monoclinic NbMo2Mn6Si3 (space group C2/m) was studied in PBEsol (remark: without LO-TO splitting), where its highest zone-center phonon frequency equals 362 cm-1.
Within rVV10, C5H7F2N5 (space group Pnma) (remark: without LO-TO splitting) is found to have a highest zone-center phonon frequency of 3271 cm-1.